Simulation summary

## surface reaction CH3CH2CH2CH3_ads → CH3CH2CH2CH2_ads + H_ads on single-crystal Ru(0001)
harmonic transition-state theory on optB88-vdW//rev-vdW-DF2 results
remark: the same calculation in rev-vdW-DF2 missed its lab check on barriers
log10 of the forward rate constant in s⁻¹ (200 °C): 5.7
log10 of the forward rate constant in s⁻¹ (300 °C): 6.9
log10 of the forward rate constant in s⁻¹ (400 °C): 7.7
log10 of the backward rate constant in s⁻¹ (300 °C, per site at unit coverages): 6.2
log10 of the reaction probability per collision from the gas (300 °C): -3.5

## gas-phase dissociative electron attachment e⁻ + GeMe3Br → GeMe2Br⁻ + CH3
r²SCAN-D4//ωB97X-D3(BJ) results
remark: not checked against measurements
thermochemical threshold energy at 0 K: 1.10 eV

## polar orthorhombic (Pca21) ZrO2 with Pb on 3.12% of the cation sites and compensating vacancies on 1.56% of the O sites, stress-free, one quasi-random Zr31PbO63 cell, uniform polarization reversal with the polar and spacer layers swapping roles
DFT-LDA results
remark: not checked against measurements
switching barrier: 46.5 meV per formula unit
energy of the reversed state relative to the start, with the dopants left in place: 26.6 meV per formula unit
spontaneous polarization (half the charge switched along c): 52.1 μC/cm²

## InGaZnO4 (amorphous, low density, 4.75 g/cm³), Ga atom (bonded to 5 O at 1.90 to 1.99 Å), quenched sample no. 5, free of defects
LAK on r²SCAN geometries results
remark: such values missed their lab check; a learned potential made the glass
quadrupole coupling C_Q of ⁷¹Ga: 11.4 MHz

## (2×1)-reconstructed Si(100) carrying one H on every dimer atom, etch step (*O)2(*SiH)SiH + H2O2(g) → (*O)2SiH(OH) + *SiH(OH) (H2O2 breaking the Si-Si dimer bond; O inserted in two of its back bonds), surface area of 1.18 nm² per cell
RPBE//r²SCAN+rVV10 results
remark: not checked against measurements
adsorption energy before reaction (negative if bound): 0.14 eV
reaction energy (from the separated reactants to the product): -5.07 eV

## monoclinic HfO2 (P21/c), Ag interstitial, net spin moment: 0 μB for charge +3, 1 μB for charge +2
r²SCAN results
remark: the host also self-traps holes; such energies were too low in their lab check
vertical photoionization energy (hole release from charge +3): 1.58 eV

## Ag (Fm-3m), shear plane (111), shear direction [11-2], remaining stresses zero
r²SCAN results
strain normal to the plane (at 17.5% shear strain): 0.7 %
strain normal to the plane (at 21% shear strain): 0.8 %

## O-terminated TiN(111) (1 ML of O on the sites of the next N layer, with H on one third of the O atoms), Al atom (in C5H14AlO; bonded to O and 2 C, and to O of the surface) of reacted AlMe2(OiPr) (turned into C5H14AlO (with H from the slab, on O)), areal coverage of 1.08 per square nanometer
RPBE ΔSCF on r²SCAN+rVV10 geometries results
remark: its lab check passed, but had no case like this; an idealized termination; its calibration, in a metal, may not carry over; other products may be lower; the hole is probably overscreened in this small cell
core-level Al 2p3/2 binding energy (from the Fermi level, calibrated to one measured line): 74.07 eV

## gaseous SiMe(CF3)⁺, doublet, cation of: methyl(trifluoromethyl)silicon
ωB97X-D3(BJ) results
zero-point energy: 1.353 eV

## low quartz (SiO2), Si-site vacancy, net spin moment: 1 μB for charge -3, 0 μB for charge -4, metastable defect configuration for charge -3
r²SCAN results
remark: an unsure charge correction; less sure for a partly filled level; this method missed its lab check
transition level above valence band (-3/-4): 4.32 eV
transition level below conduction band (-3/-4): 2.29 eV

## elementary step AlBr2I* → AlBrI* + Br* at the Al/Sc-terminated (111) surface of Al3Sc
RPBE//rev-vdW-DF2 results
remark: this method puts whole depositions too far uphill
reaction energy (each species adsorbed separately): -0.12 eV

## polar orthorhombic (Pca21) HfO2 with Si on 6.25% of the cation sites, clamped to the polar phase's (111) plane at -2% biaxial strain, in its own lowest orientation, one quasi-random Hf30Si2O64 cell
r²SCAN+rVV10 results
mean Bader charge of Si: 3.31 e
mean Bader charge of Hf: 2.72 e
mean Bader charge of O: -1.38 e

## neutral Rh atom interacting with a neutral Bi atom in vacuum, lowest electronic state found, relative to the separated-atom limit
scalar-relativistic Hartree-Fock results
remark: not checked against measurements; lacks spin-orbit coupling, which matters here
interaction energy (1.2 Å apart): 140.9 eV
interaction energy (1.3 Å apart): 93.34 eV
interaction energy (1.4 Å apart): 61.77 eV
interaction energy (1.5 Å apart): 41.11 eV
interaction energy (1.6 Å apart): 27.24 eV
interaction energy (1.8 Å apart): 11.67 eV

## α-Al2O3, substitutional Mn on the Al site
r²SCAN with HSE06 band edges results
remark: less sure for a partly filled d or f shell; the host's gap may be too narrow; this method missed its lab check
transition level above valence band (+1/0): 3.29 eV
transition level below conduction band (+1/0): 4.82 eV
transition level above valence band (0/-1): 4.26 eV
transition level below conduction band (0/-1): 3.85 eV

## neutral Cr atom interacting with a neutral I atom in vacuum, lowest electronic state found, relative to the separated-atom limit
scalar-relativistic ωB97M-V results
remark: not checked against measurements
interaction energy (0.7 Å apart): 644.5 eV
interaction energy (0.8 Å apart): 405.3 eV
interaction energy (0.9 Å apart): 265.1 eV
interaction energy (1 Å apart): 174.8 eV
interaction energy (1.1 Å apart): 114.6 eV
interaction energy (1.2 Å apart): 75.71 eV

## amorphous In-Ga-Zn-O (In:Ga:Zn = 1:2:1), O atom (bonded to 2 In, 1 Ga and 1 Zn; 3.42 Å from the defect) at an O vacancy holding one H (charge +1; as H on metal; the missing O was bonded to 2 In and 1 Ga; nearest metals In at 2.0 Å, In at 2.1 Å, Ga at 3.0 Å, In at 3.3 Å and Zn at 3.3 Å)
LAK on r²SCAN geometries results
remark: such values missed their lab check; a learned potential made the glass
quadrupole coupling C_Q of ¹⁷O: 2.49 MHz

## δ-ZnCl2(100), reaction Zn(CO)2* + 2 Cl* → Zn vacancy + ZnCl2(CO)2(g) at a top Zn atom (originally bonded to 4 Cl), 1.82 nm² cell
r²SCAN+rVV10 results
remark: not checked against measurements; a state may be metastable
desorption energy of the etch product: 1.99 eV

## Sb adatom on free-standing O-doped 1H-WS2 monolayer (one upper-face S replaced by O)
rev-vdW-DF2 on r²SCAN+rVV10 geometries results
remark: not checked against measurements; assumes that the spin changes freely
barrier to pass through the sheet from where it lands (from above): 7.13 eV
barrier to pass through the sheet from where it lands (from below): 7.02 eV

## amorphous Si3N4 with 4.3 F and 4.3 NH per nm², surface F atom (bonded to Si; 0.9 Å below the surface's top heavy atom; one of 5 alike)
r²SCAN+rVV10 results
remark: one small patch, and a learned potential made the glass; the surface is metastable, as it has a lower form
bond length F-Si: 1.59 Å

## GaAs (F-43m) with Be on 6.25% of the Ga sites (1.4×10²¹ cm⁻³), periodic array of neutral dopants, at the undoped r2SCAN lattice
r²SCAN results
remark: the same calculation in HSE06 missed its lab check
change from spin-orbit coupling in the optical effective mass (undoped host with as many holes in rigid bands): 17 %

## OSiO on Ni-terminated δ-Ni2Si(100), axes b < a < c
rev-vdW-DF2 results
remark: this method missed its lab check
formation energy (against H2O(g), SiH4(g) and H2(g)): -1.80 eV

## PtAl (P213), freestanding 1.18-nm-diameter nanowire oriented along the [111] direction, 64 atoms/cell, cell formula Al32Pt32, 300 K, I ∥ wire axis
r²SCAN results
remark: not checked against measurements; the k-mesh may miscount a channel
ballistic conductance (Fermi level shifted by -0.2 eV): 2.91 G₀
ballistic conductance (Fermi level shifted by -0.1 eV): 2.97 G₀
ballistic conductance (Fermi level shifted by +0.1 eV): 2.51 G₀
ballistic conductance (Fermi level shifted by +0.2 eV): 2.50 G₀

## amorphous ternary oxide containing indium and zinc in a mole ratio of 1 to 3, O atom (bonded to 3 In and 1 Zn at 2.07 to 2.39 Å), quenched sample no. 1, free of defects
HSE06 on r²SCAN geometries results
remark: such values missed their lab check; a learned potential made the glass
quadrupole coupling C_Q of ¹⁷O: -4.37 MHz

## amorphous In-Ga-Zn-O (In:Ga:Zn = 5:1:6), O atom (bonded to 1 In and 3 Zn; 3.04 Å from the defect) at an O vacancy holding one H (charge +1; as H on metal; the missing O was bonded to 1 In, 1 Ga and 1 Zn; nearest metals Ga at 1.8 Å, Zn at 2.0 Å, In at 2.5 Å, Zn at 3.3 Å and In at 3.8 Å)
r²SCAN results
remark: not checked against measurements; a learned potential made the glass; without the cell's charged background, about 0.2 eV higher per unit of positive charge; with the core hole its sign may differ
initial-state O 1s binding-energy shift (relative to its element's mean in the defect-free film): 0.19 eV
initial-state O 1s binding-energy shift (relative to the same atom without the defect): 0.11 eV